Crystal & Symmetry & Case & Theory & Remark & Principal ¹⁷O hyperfine value (smallest in size) [MHz] & Principal ¹⁷O hyperfine value (middle in size) [MHz] & Principal ¹⁷O hyperfine value (largest in size) [MHz] & Core-polarization part of the isotropic ¹⁷O hyperfine coupling [MHz] \\
\hline
HfSiO4 & I41/amd, tetragonal & vacancy–H complex (V_Hf–H_i), charge 0, spin 1/2, about C1 symmetry, nucleus: O with 1 Si at 1.63 Å and 2 Hf at 2.11 to 2.29 Å, 2.82 Å from the atom with the most spin & HSE06 & this charge is never the stable one & -0.01 & -0.11 & -12.7 & 3.21 \\
rutile GeO2 & P42/mnm, tetragonal & O-site N (N_O), charge 0, spin 1/2, about C2v symmetry, nucleus: O with 3 Ge at 1.88 to 1.90 Å, 2.47 Å from the atom with the most spin & HSE06 & - & 3.00 & 6.09 & 7.29 & 0.29 \\
zincite (ZnO) & - & Zn-site Sb (Sb_Zn), charge +2, spin 1/2, about C3v symmetry, nucleus: O with 1 Sb at 1.99 Å and 3 Zn at 2.09 Å, 1.99 Å from the atom with the most spin & HSE06 & this charge is never the stable one & -94.1 & -94.1 & -156 & 14.4 \\
monoclinic Ga2O3 & - & native O interstitial (O_i), charge +1, spin 1/2, about C1 symmetry, nucleus: O with 3 Ga at 1.84 to 1.96 Å, 2.44 Å from the atom with the most spin & HSE06 & - & -0.10 & -0.23 & -7.52 & 1.65 \\